Computed values

Within PBEsol on HSE06 geometries, Al on Zn's site next to Cu on Zn's site in wurtzite ZnO (P63mc) (charge +1, spin 1/2, about Cs symmetry, nucleus: Cu with 4 O at 1.92 to 2.18 Å, part of the defect and with the most spin) (remark: not checked against measurements) is found to have a copper-63 quadrupolar coupling constant of 82.2 MHz.